Computed values

(110) MgF2 surface, ligand transfer F* + SnCl4 → Cl* + SnFCl3, which hands Cl to a top Mg atom (originally bonded to 5 F), simulation cell with a 1.58 nm² cross-section parallel to the surface | r2SCAN+rVV10 (remark: the saddle may be that of another motion) | Cl-Mg separation at the saddle point (bond formed in the reaction) 2.49 Å | Sn-F separation at the saddle point (bond formed in the reaction) 2.08 Å | Sn-Cl separation at the saddle point (bond broken in the reaction) 3.74 Å | lower bound on the imaginary-mode wavenumber of the transition state 36 cm-1